Simulation summary

| crystal | case | functional | remark | result |
|---|---|---|---|---|
| clean (110) facet of W | reaction Hf(NMe2)4 → Hf(NMe2)3* + NMe2* (Hf(NMe2)4 = tetrakis(dimethylamido)hafnium) at a full inhibitor layer of octylphosphonic acid (bound by OctPO3H2 → PC8H18O3* + ½ H2; 5.4 per nm²), supercell area 1.48 nm², p_gas = 10 Pa | transition-state theory on rev-vdW-DF2//r2SCAN+rVV10 | not checked against measurements; a surface atom is drawn up, over an unknown barrier; from a constrained structure, not a true saddle; its electronic state is in doubt; the inhibitors move aside, over an unknown barrier; with estimated vibrations | log10 of the first-order rate constant for reaction of the adsorbed species, in s⁻¹, at 250 °C -142.7 |
| dried amorphous SiO2, with strained, exposed Si and 1.4 free OH per nm² | reaction Ru(tmm)(CO)3 → Ru(tmm)(CO)2* + CO (Ru(tmm)(CO)3 = tricarbonyl(trimethylenemethane)ruthenium) at a full inhibitor layer of (dimethylamino)trimethylsilane (bound by SiMe3(NMe2) → SiC3H9* + C2H6N*; 0.7 per nm²), 1.45 nm² cell, gas at 10 Pa | transition-state theory on rev-vdW-DF2//r2SCAN+rVV10 | not checked against measurements; one patch of a glass that a learned potential made; the slab has a lower form; with estimated vibrations | log10 of the first-order rate constant for reaction of the adsorbed species, in s⁻¹, at 250 °C -2.0 |
| AlN(0001), with NH2 on three in four of the top Al atoms and NH3 on the rest, carrying the product of N-H* + Ru(EtCp)(NC4H4) → N-Ru(EtCp)* + pyrrole | reaction Ru(EtCp)* + H2 → RuH* + EtCpH, supercell area 1.00 nm², p_gas = 10 Pa | transition-state theory on HSE06-D3(BJ)//r2SCAN+rVV10 | not checked against measurements; a higher saddle may lie on the way; the polar slab has an unscreened field; the precursor's own reaction is doubtful; with estimated vibrations | log10 of the first-order rate constant for reaction of the adsorbed species, in s⁻¹, at 250 °C -2.2 |
| clean (110) facet of Mo | reaction Mo(CO)6 → Mo(CO)5* + CO* at a full inhibitor layer of diethyl sulfide (bound by Et2S → C2H5S* + C2H5*; 2.6 per nm²), supercell area 1.54 nm², p_gas = 10 Pa | transition-state theory on rev-vdW-DF2//r2SCAN+rVV10 | not checked against measurements; from a constrained structure, not a true saddle; other bonds change too; the inhibitors move aside, over an unknown barrier; the top may be a constrained point on the way into the layer; with estimated vibrations | log10 of the first-order rate constant for reaction of the adsorbed species, in s⁻¹, at 250 °C -4.3 |
| amorphous Si3N4 with surface densities of 4.3 NH2 and 4.3 NH per nm² | reaction [C6H5O]* + MoCl5 → Cl* + [C6H5O]MoCl4 at a full inhibitor layer of phenol (bound by phenol → C6H5O* + H*; 1.7 per nm²), supercell area 1.16 nm², p_gas = 10 Pa | transition-state theory on HSE06-D3(BJ)//r2SCAN+rVV10 | not checked against measurements; from a constrained structure, not a true saddle; its edge-sharing tetrahedra may be unusually reactive; its electronic state is in doubt; one patch of a glass that a learned potential made; the slab has a lower form; with estimated vibrations | log10 of the first-order rate constant for reaction of the adsorbed species, in s⁻¹, at 400 °C -3.5 |
| clean (0001) facet of Ru | reaction Ru(acac)2(CO)2 → Ru(acac)2(CO)* + CO* (Ru(acac)2(CO)2 = bis(acetylacetonato)dicarbonylruthenium) at a full inhibitor layer of acetic acid (bound by AcOH → C2H3O2* + ½ H2; 7.6 per nm²), supercell area 1.57 nm², p_gas = 10 Pa | transition-state theory on rev-vdW-DF2//r2SCAN+rVV10 | not checked against measurements; from a constrained structure, not a true saddle; its electronic state is in doubt; the inhibitors move aside, over an unknown barrier; with estimated vibrations | log10 of the first-order rate constant for reaction of the adsorbed species, in s⁻¹, at 250 °C -47.7 |
| Si(110), with one H on each top Si atom | reaction RuCp2 → Ru(C5H5)* + C5H5* (opening one of the surface's Si-Si bonds; RuCp2 = bis(cyclopentadienyl)ruthenium), 1.25 nm² cell, gas at 10 Pa | transition-state theory on ωB97M-V//r2SCAN+rVV10 | r2SCAN+rVV10 missed its lab check on sticking probabilities; from a constrained structure, not a true saddle; with estimated vibrations | log10 of the first-order rate constant for reaction of the adsorbed species, in s⁻¹, at 250 °C -22.2 |
| TiN (100), bare | reaction GaCl3 → GaCl2* + Cl* at a full inhibitor layer of aniline (bound by aniline → C6H6N* + ½ H2; 4.5 per nm²), supercell area 1.78 nm², p_gas = 10 Pa | transition-state theory on optB88-vdW//r2SCAN+rVV10 | not checked against measurements; from a constrained structure, not a true saddle; its electronic state is in doubt; other bonds change too; the top may be a constrained point on the way into the layer; with estimated vibrations | log10 of the first-order rate constant for reaction of the adsorbed species, in s⁻¹, at 250 °C 2.2 |
| amorphous InGaZnO4 with 6.9 OH per nm² | reaction [C6H6N]* + Ru(tmm)(CO)3 → [C6H6N]Ru(tmm)(CO)2* + CO (Ru(tmm)(CO)3 = tricarbonyl(trimethylenemethane)ruthenium) at a full inhibitor layer of aniline (bound by aniline + OH* → C6H6N* + H2O; 4.3 per nm²), less one molecule per cell,, 1.16 nm² cell, gas at 10 Pa | transition-state theory on HSE06-D3(BJ)//r2SCAN+rVV10 | not checked against measurements; a higher saddle may lie on the way; a spectator ligand has slipped on or left its metal; one patch of a glass that a learned potential made; the slab has a lower form; with estimated vibrations | log10 of the first-order rate constant for reaction of the adsorbed species, in s⁻¹, at 250 °C -19.2 |
| amorphous Al2O3 with 7.2 OH per nm², carrying the product of O-H* + RuCp2 → O-Ru(C5H5)* + CpH | reaction Ru(C5H5)* + H2 → RuH* + CpH, 1.11 nm² cell, gas at 10 Pa | transition-state theory on optB88-vdW//r2SCAN+rVV10 | not checked against measurements; a bond of the adsorbed molecule is much longer than in the gas; a lower path may exist; one patch of a glass that a learned potential made; the slab has a lower form; with estimated vibrations | log10 of the first-order rate constant for reaction of the adsorbed species, in s⁻¹, at 250 °C 1.5 |
| clean (111) facet of Cu | reaction [C3H2N2]H* + Ru(EtCp)2 → [C3H2N2]Ru(EtCp)* + EtCpH (Ru(EtCp)2 = bis(ethylcyclopentadienyl)ruthenium) at a full inhibitor layer of imidazole (bound by imidazole → C3H3N2* + ½ H2; 6.1 per nm²), less one molecule per cell,, supercell area 1.48 nm², p_gas = 10 Pa | transition-state theory on optB88-vdW//r2SCAN+rVV10 | not checked against measurements; a higher saddle may lie on the way; a spectator ligand has slipped on or left its metal; an unconfirmed saddle; with estimated vibrations | log10 of the first-order rate constant for reaction of the adsorbed species, in s⁻¹, at 250 °C -19.6 |
| disordered RuO2 layer on Ru(0001), with 3.8 OH per nm² (a model of ruthenium's native oxide) | reaction O-H* + Ru(EtCp)2 → O-Ru(EtCp)* + EtCpH (Ru(EtCp)2 = bis(ethylcyclopentadienyl)ruthenium) at a full inhibitor layer of butylphosphonic acid (bound by BuPO3H2 + OH* → PC4H10O3* + H2O; 3.8 per nm²), less one molecule per cell,, 1.57 nm² cell, gas at 10 Pa | transition-state theory on optB88-vdW//r2SCAN+rVV10 | not checked against measurements; from a constrained structure, not a true saddle; its electronic state is in doubt; one patch of a glass that a learned potential made; the reference layer relaxed to a lower form; with estimated vibrations | log10 of the first-order rate constant for reaction of the adsorbed species, in s⁻¹, at 250 °C -38.0 |
| bare cubic TaN(100), distorted | reaction [C2H3O2]* + Ta(NMe2)5 → NMe2* + [C2H3O2]Ta(NMe2)4* (Ta(NMe2)5 = pentakis(dimethylamido)tantalum) at a full inhibitor layer of acetic acid (bound by AcOH → C2H3O2* + ½ H2; 5.2 per nm²), less one molecule per cell,, 1.54 nm² cell, gas at 10 Pa | transition-state theory on optB88-vdW//r2SCAN+rVV10 | not checked against measurements; from a constrained structure, not a true saddle; its electronic state is in doubt; the ideal slab's distortion is peculiar to this cell; with estimated vibrations | log10 of the first-order rate constant for reaction of the adsorbed species, in s⁻¹, at 250 °C -20.0 |
| H-covered Si0.5Ge0.5(100)-(2×1) in which both atoms of every dimer carry one H each | reaction GeCl4 → GeCl3* + Cl*, supercell area 1.22 nm², p_gas = 10 Pa | transition-state theory on ωB97M-V//r2SCAN+rVV10 | r2SCAN+rVV10 missed its lab check on sticking probabilities; one random arrangement of the alloy; other bonds change too; with estimated vibrations | log10 of the first-order rate constant for reaction of the adsorbed species, in s⁻¹, at 250 °C -6.1 |
| hydroxylated (0001) surface of hexagonal La2O3 with 10.0 OH groups per nm² | reaction Hf(NMe2)4 → Hf(NMe2)3* + NMe2* (Hf(NMe2)4 = tetrakis(dimethylamido)hafnium), supercell area 1.20 nm², p_gas = 10 Pa | transition-state theory on HSE06-D3(BJ)//r2SCAN+rVV10 | r2SCAN+rVV10 missed its lab check on sticking probabilities; a lower path may exist; includes a rearrangement of the surface; the slab has a lower form; the surface has many forms, and lower ones may exist; with estimated vibrations | log10 of the first-order rate constant for reaction of the adsorbed species, in s⁻¹, at 250 °C 1.6 |
| amorphous HfO2 with 6.7 OH per nm² | reaction [C5HF6O2]* + HfCl4 → Cl* + [C5HF6O2]HfCl3* at a full inhibitor layer of hexafluoroacetylacetone (enol) (bound by Hhfac + OH* → C5HO2F6* + H2O; 2.5 per nm²), less one molecule per cell,, 1.19 nm² cell, gas at 10 Pa | transition-state theory on ωB97M-V//r2SCAN+rVV10 | not checked against measurements; a lower path may exist; from a constrained structure, not a true saddle; one patch of a glass that a learned potential made; the reference layer relaxed to a lower form; the top may be a constrained point on the way into the layer; the top of the way in, as none of the reaction's own was located; with estimated vibrations | log10 of the first-order rate constant for reaction of the adsorbed species, in s⁻¹, at 250 °C 2.7 |